First-principles data

A Br atom (in BrHOSb; bonded to Sb) of the adsorbed product of the step O-SbBr2* + H2O → O-SbBr(OH)* + HBr (earlier: SbBr3 binds at O-H and loses Br as HBr) on α-cristobalite SiO$_{2}$(101) surface with 4.9 single silanol groups per nm² (adsorbed at a surface density of 0.61 × 10¹⁴ per cm²) was studied in HSE06 ΔSCF on r2SCAN+rVV10 geometries (remark: its lab check passed, but had no case like this; the product may have lower forms; less sure, as electrons probably drifted into a level that the hole pulls down), where its core-level Br 3d5/2 binding energy (from the vacuum level of the adsorbate-free surface, calibrated to one measured line) equals 75.72 eV. A Br atom (bonded to Ti, and to Al of the surface; Br-Ti 2.63 Å, Br-surface Al 2.41 Å) of intact adsorbed TiBr4 on bare α-Al2O3(0001) (coverage 0.73 per nm²) was studied in r2SCAN ΔSCF on r2SCAN+rVV10 geometries (remark: its lab check passed, but had no case like this; partly dissociated, with a bond stretched by over 18%), where its core-level Br 3d5/2 binding energy (from the vacuum level of the adsorbate-free surface, calibrated to one measured line) equals 74.91 eV. Within r2SCAN ΔSCF on r2SCAN+rVV10 geometries, a Br atom (bonded to 4 Ta of the surface) of reacted HBr (split into Br (on Ta) and H (on Ta)) on clean Ta(110) (adsorbed at a surface density of 0.81 × 10¹⁴ per cm²) (remark: other products may be lower) is found to have a core-level Br 3d5/2 binding energy (from the Fermi level, calibrated to one measured line) of 70.11 eV.